We ran r2SCAN+U on CoFeO(BO3) warwickite (space group Pnma, orthorhombic) and found that its Co 3d orbital occupancy per atom is 7.2, its Co 3d-band center vs. VBM (occupied states) is -2.52 eV, its Fe 3d orbital occupancy per atom is 5.6, its Fe 3d-band center vs. VBM (occupied states) is -6.56 eV, its B 2p orbital occupancy per atom is 1.0 and its B 2p-band center vs. VBM (occupied states) is -5.71 eV.

When NaPaOS2 (space group Cmcm, orthorhombic) is calculated with DFT-r2SCAN, the Pa 6d orbital occupancy per atom is 2.1, the Pa 6d-band center vs. VBM (occupied states) is -4.33 eV, the Pa 5f orbital occupancy per atom is 1.6, the Pa 5f-band center vs. VBM (occupied states) is -2.43 eV, the O 2p orbital occupancy per atom is 4.6 and the O 2p-band center vs. VBM (occupied states) is -4.05 eV.

We ran DFT-r2SCAN on CsNaSeF6 (space group P312, trigonal) and found that its Cs 5p orbital occupancy per atom is 6.0, its Cs 5p-band center vs. VBM (occupied states) is -5.78 eV, its Se 4p orbital occupancy per atom is 1.6, its Se 4p-band center vs. VBM (occupied states) is -6.20 eV, its F 2p orbital occupancy per atom is 5.5 and its F 2p-band center vs. VBM (occupied states) is -3.18 eV.

When MgZrPd2Zn2 (space group P-3m1) is calculated with DFT-r2SCAN, the Zr 4d orbital occupancy per atom is 3.3, the occupied Zr 4d band centre relative to E_F is -2.16 eV, the Pd 4d orbital occupancy per atom is 9.5, the occupied Pd 4d band centre relative to E_F is -3.40 eV, the Zn 3d orbital occupancy per atom is 10 and the occupied Zn 3d band centre relative to E_F is -7.35 eV.

We ran DFT-r2SCAN on YMg8Cu4 (space group I4/mmm) and found that its Y 4d orbital occupancy per atom is 2.8, its occupied Y 4d band centre relative to E_F is -1.40 eV, its Cu 3d orbital occupancy per atom is 9.8 and its occupied Cu 3d band centre relative to E_F is -3.06 eV.

We ran DFT-r2SCAN on NaGaGe2O6 (space group C2/c) and found that its Ga 4s orbital occupancy per atom is 0.5, its Ga 4s-band center vs. VBM (occupied states) is -5.78 eV, its Ga 4p orbital occupancy per atom is 0.7, its Ga 4p-band center vs. VBM (occupied states) is -3.57 eV, its Ge 4s orbital occupancy per atom is 0.5 and its Ge 4s-band center vs. VBM (occupied states) is -7.17 eV.

We ran DFT-r2SCAN on LaPt4ZnAl2 (space group R-3m) and found that its La 5d orbital occupancy per atom is 2.0, its occupied La 5d band centre relative to E_F is -2.27 eV, its La 4f orbital occupancy per atom is 0.2, its occupied La 4f band centre relative to E_F is -1.80 eV, its Pt 5d orbital occupancy per atom is 9.1 and its occupied Pt 5d band centre relative to E_F is -3.59 eV.

When Sr2MnHfS5 (space group Cmc21, orthorhombic) is calculated with DFT-r2SCAN, the Mn 3d orbital occupancy per atom is 5.3, the Mn 3d-band center vs. VBM (occupied states) is -2.15 eV, the Hf 5d orbital occupancy per atom is 2.6, the S 3p orbital occupancy per atom is 5.1 and the S 3p-band center vs. VBM (occupied states) is -2.37 eV.

When NdTa3O9 (space group P21/m, monoclinic) is calculated with DFT-r2SCAN, the Nd 5d orbital occupancy per atom is 1.1, the Nd 5d-band center vs. VBM (occupied states) is -2.77 eV, the Ta 5d orbital occupancy per atom is 2.3, the Ta 5d-band center vs. VBM (occupied states) is -3.51 eV, the O 2p orbital occupancy per atom is 4.9 and the O 2p-band center vs. VBM (occupied states) is -2.14 eV.

We ran DFT-r2SCAN on LiMgRhH6 (space group P-43m, cubic) and found that its Rh 4d orbital occupancy per atom is 8.4, its Rh 4d-band center vs. VBM (occupied states) is -1.87 eV, its H 1s orbital occupancy per atom is 1.3 and its H 1s-band center vs. VBM (occupied states) is -2.63 eV.

When LaMnZn11 (space group C2/m, monoclinic) is calculated with DFT-r2SCAN, the Zn 3d orbital occupancy per atom is 10 and the occupied Zn 3d band centre relative to E_F is -7.66 eV.

We ran r2SCAN+rVV10 on Tl4InSbCl12 (space group P4/mmm, tetragonal) and found that its Sb 5s orbital occupancy per atom is 1.3, its Sb 5s-band center vs. VBM (occupied states) is -10.61 eV, its Sb 5p orbital occupancy per atom is 2.2, its Cl 3p orbital occupancy per atom is 5.4 and its Cl 3p-band center vs. VBM (occupied states) is -1.61 eV.

When Mn2CoRhAs2 (space group Pm) is calculated with DFT-r2SCAN, the Mn 3d orbital occupancy per atom is 5.6, the occupied Mn 3d band centre relative to E_F is -3.32 eV, the Co 3d orbital occupancy per atom is 8.0, the occupied Co 3d band centre relative to E_F is -1.96 eV, the Rh 4d orbital occupancy per atom is 8.4 and the occupied Rh 4d band centre relative to E_F is -3.08 eV.

We ran DFT-r2SCAN on Zr2Ni3Pt3 (space group Pmmm, orthorhombic) and found that its Zr 4d orbital occupancy per atom is 3.0, its occupied Zr 4d band centre relative to E_F is -4.17 eV, its Ni 3d orbital occupancy per atom is 8.9, its occupied Ni 3d band centre relative to E_F is -2.42 eV, its Pt 5d orbital occupancy per atom is 8.9 and its occupied Pt 5d band centre relative to E_F is -4.66 eV.

When CaLa2Ni8Pt (space group R-3m, rhombohedral) is calculated with DFT-r2SCAN, the La 5d orbital occupancy per atom is 2.5, the occupied La 5d band centre relative to E_F is -2.95 eV, the La 4f orbital occupancy per atom is 0.3, the occupied La 4f band centre relative to E_F is -2.10 eV, the Ni 3d orbital occupancy per atom is 8.9 and the occupied Ni 3d band centre relative to E_F is -1.86 eV.

When Sr2AuAl7 (space group P-4m2, tetragonal) is calculated with DFT-r2SCAN, the Au 5d orbital occupancy per atom is 9.6, the occupied Au 5d band centre relative to E_F is -5.22 eV, the Al 3p orbital occupancy per atom is 2.4 and the occupied Al 3p band centre relative to E_F is -2.95 eV.

When K2PaNpS4 (space group P2/m, monoclinic) is calculated with r2SCAN+rVV10, the Np 5f orbital occupancy per atom is 4.2, the occupied Np 5f band centre relative to E_F is -1.20 eV, the S 3p orbital occupancy per atom is 4.7 and the occupied S 3p band centre relative to E_F is -4.07 eV.

When Rh4Zn2AlSn (space group P4/mmm) is calculated with DFT-r2SCAN, the Rh 4d orbital occupancy per atom is 8.6, the occupied Rh 4d band centre relative to E_F is -2.73 eV, the Zn 3d orbital occupancy per atom is 10, the occupied Zn 3d band centre relative to E_F is -7.43 eV, the Al 3p orbital occupancy per atom is 2.3 and the occupied Al 3p band centre relative to E_F is -4.09 eV.

We ran DFT-r2SCAN on V2FeCo (space group P4/mmm, tetragonal) and found that its V 3d orbital occupancy per atom is 4.0, its occupied V 3d band centre relative to E_F is -2.21 eV, its Fe 3d orbital occupancy per atom is 6.8, its occupied Fe 3d band centre relative to E_F is -2.71 eV, its Co 3d orbital occupancy per atom is 7.7 and its occupied Co 3d band centre relative to E_F is -2.71 eV.

When ordered NiIn0.5Al0.5 (space group P63/mmc, hexagonal) is calculated with DFT-r2SCAN, the Al 3p orbital occupancy per atom is 2.2 and the occupied Al 3p band centre relative to E_F is -4.07 eV.

When MnFeSe2 (space group P-4m2, tetragonal) is calculated with r2SCAN+rVV10, the Mn 3d orbital occupancy per atom is 5.5, the Mn 3d-band center vs. VBM (occupied states) is -2.82 eV, the Fe 3d orbital occupancy per atom is 6.5, the Fe 3d-band center vs. VBM (occupied states) is -3.05 eV, the Se 4p orbital occupancy per atom is 4.8 and the Se 4p-band center vs. VBM (occupied states) is -3.40 eV.

We ran r2SCAN+U on Mn5Nb(PO4)6 (space group P1, triclinic) and found that its Mn 3d orbital occupancy per atom is 5.0, its Mn 3d-band center vs. VBM (occupied states) is -3.22 eV, its Nb 4d orbital occupancy per atom is 2.5, its Nb 4d-band center vs. VBM (occupied states) is -5.83 eV, its P 3p orbital occupancy per atom is 1.0 and its P 3p-band center vs. VBM (occupied states) is -6.02 eV.

We ran DFT-r2SCAN on Cs2CrUO6(IO3)2 (space group P21/c) and found that its Cs 5p orbital occupancy per atom is 6.0, its Cs 5p-band center vs. VBM (occupied states) is -5.79 eV, its Cr 3d orbital occupancy per atom is 3.9, its Cr 3d-band center vs. VBM (occupied states) is -3.80 eV, its U 6d orbital occupancy per atom is 1.7 and its U 6d-band center vs. VBM (occupied states) is -3.50 eV.

We ran r2SCAN+U on TlAgPuBr5 (space group C2/c, monoclinic) and found that its Pu 5f orbital occupancy per atom is 5.3, its Pu 5f-band center vs. VBM (occupied states) is -0.65 eV, its Br 4p orbital occupancy per atom is 5.4 and its Br 4p-band center vs. VBM (occupied states) is -2.12 eV.